DFT results

KTaF6 (Cmme) was studied in r2SCAN, where its calculated Eg^dir equals 6.54 eV.
LaAc3Te6 (R-3c) was studied in r2SCAN+rVV10, where its magnetic moment per atom equals 0.00 μB per atom.
Within r2SCAN+rVV10, Pb3C12ClF5 (P1) is found to have an incompressibility of 86 GPa.
Within r2SCAN+rVV10, MnBr2 (C2/m) is found to have an average volume per atom of 26.0 Å^3/atom.